{"formula": "orthorhombic Ag2S", "sg": "P212121", "case": "(0 0 1) facet, 10.6-Å-thick slab", "xc": "HISS", "remark": "doubtful: it includes the strain energy of another functional's geometry", "specific surface energy [J/m^2]": 0.3}
{"formula": "tetragonal ZnTiN2", "sg": "I-42d", "case": "point defect C_N, 1 of 16 replaced", "xc": "B1WC", "calculated widest band gap in the vicinity of the Fermi level [eV]": 1.327, "calculated HOMO-LUMO gap [eV]": 1.327, "total magnetic moment per cell [Bohr magnetons]": 1, "highest spin magnetic moment among all atomic sites [Bohr magnetons]": 0.284}
{"formula": "tetragonal Y2CoAl", "sg": "P4/mmm", "xc": "GGA-PBEsol", "net spin moment [μB per atom]": 0.2}
{"formula": "hexagonal NiCl2", "sg": "P63mc", "case": "isolated sheet, 1-layer", "xc": "r2SCAN+rVV10", "net spin moment [μB per atom]": 0.7}
{"formula": "monoclinic Au2Ga5", "sg": "C2/c", "xc": "GGA-PBEsol", "bulk modulus [GPa]": 88}
{"formula": "Mg4La2PtPd", "sg": "Amm2", "case": "Lu substituting for La (next to 10 Mg and 3 Pd), 1 in 6", "xc": "r²SCAN", "a-axis length [Å]": 8.347, "unit-cell parameter b [Å]": 4.270, "lattice constant c [Å]": 10.42, "average distance from the dopant site to its 13 nearest neighbors [Å]": 3.321, "ΔV/V (per-atom volumes) [%]": -1.706}
{"formula": "monoclinic Mg2Zn2SeTe3", "sg": "Pm", "case": "point defect Bi_Se, 1 of 4 replaced", "xc": "r²SCAN", "a-axis length [Å]": 7.581, "unit-cell parameter b [Å]": 4.395, "lattice constant c [Å]": 7.680, "average distance from the dopant site to its 4 nearest neighbors [Å]": 2.782, "ΔV/V (per-atom volumes) [%]": 1.879}
{"formula": "K2NiF4-type K2ZnF4", "case": "(0 0 1) facet, 13.0-Å-thick slab", "xc": "r²SCAN", "IP [eV]": 5.6}